| formula | system | theory | remark | proportion of the band due to the named motion [%] |
|---|---|---|---|---|
| α-cristobalite SiO2(101) with 4.9 single silanols per nm² | band of the bend of OH bonded to Si (mixed with the motion of the slab's own bonds; Si-O stretch of OH bonded to Si; the lower in wavenumber of 2 such; 2 modes per cell) at the reacting site after the step O-HfCl3* + HCOOH → O-HfCl2(O2CH)* + HCl (earlier: HfCl4 binds at O-H and loses Cl as HCl), 1.6 nm² cell | r²SCAN+rVV10 | the product may have lower forms; less sure, as it couples to atoms that were held | 64 |